Computed values

Within BLYP, the (100) surface of wurtzite-derived β-CuGaO2 (13.3 Å thick film) (remark: doubtful: it includes the strain energy of another functional's geometry) is found to have a surface energy of 0.71 J/m2.

Within PBEsol, Cu_i^× in rhombohedral Ga3Al4P7 (gallium aluminum phosphide) (R3m) (vs. pure elements, 42 atoms/cell) is found to have a formation energy of 1.72 eV.

tetragonal O3PbTi was studied in PBEsol, where its mean electronic relative permittivity equals 7.193 and its long-wavelength refractive index (mean over directions) equals 2.682. As measured, it has an electronic permittivity of 7 (300 K) and a refractive index of 2.75 (tetragonal, at 589 nm).

Within PBE, Al_Mo^× (next to 12 Al) in tetragonal intermetallic Mo2CuAl5 (P4/mmm) (vs. pure elements, 32 atoms/cell) is found to have a formation energy of 2.03 eV.